Computed values

Calculations on the (110) monoclinic YMoN3 surface [P2_1/m, monoclinic] (11.9 Å slab) with r²SCAN+rVV10 yield a computed band gap of 1.65 eV.
With optB86b-vdW, we obtain for the point defect Fe(V) in α-Zn3V2O8 (1 of 4 replaced) a net spin moment of the cell of 3 μB and a largest spin moment on one atom of 2.034 μB.
Calculations on a thin (100)-oriented layer of Au3InGaSb (~8 Å thick, indexed on the ordered crystal's axes) with SG4 yield a work function of 4.25 eV.
With TM, we obtain for a thin (100)-oriented layer of ZrS (thickness t ≈ 9 Å) a density of states within about 0.2 eV of the Fermi level of 0.644 states/eV per atom.
With vdW-DF-C09, we obtain for the point defect Zr(Hf) in monoclinic HfTi5N5 [C2/m, monoclinic] (1 of 4 replaced) (remark: doubtful: it includes the strain energy of another functional's geometry) a substitution energy of 0.16 eV.
With PET-OMat-S (machine-learned potential), we obtain for the point defect v(Zn)[0] (8-fold site) in trigonal La2Au3Zn6 [P31m, trigonal] (33-atom cell, chemical potentials of the pure elements) a formation energy of 0.73 eV.
Calculations on monoclinic SrCaI4 [P2/m, monoclinic] with HISS+SOC yield a computed smallest direct gap of 4.798 eV and a hole mass (harmonic mean over directions) of 0.744 m_e.
Calculations on a neutral Hf interstitial in Tl2PbHfS4 [C2/c] (32-atom cell, from the pure elements) with DFT-HSE06 (remark: doubtful: it includes the strain energy of another functional's geometry) yield a formation energy of 2.07 eV.
Calculations on triclinic Bi2Sb4Se9 [P-1, triclinic] with HSE12 (remark: doubtful: it includes the strain energy of another functional's geometry) yield an energy of mixing from Bi2Se3 and Sb2Se3 in the R-3m structure of -5.162 meV/atom.
With DFT-PBEsol, we obtain for a neutral H interstitial in Ca2Rh3As [R-3m] (24-atom cell, from the pure elements) a formation energy of -0.27 eV.
With DFT-PBEsol, we obtain for the (110) cubic K2GeF6 surface [Fm-3m, cubic] (8.7 Å slab) an ionization potential of 8.61 eV.
Calculations on tetragonal ZrTi2In5 [I4/mmm, tetragonal] with DFT-r2SCAN yield a density of states within about 0.4 eV of the Fermi level of 0.517 states/eV per atom.